With GGA-PBEsol, we obtain for NaTiS₂ [R3̄m, #166] a Debye temperature (elastic) of 461.0 K.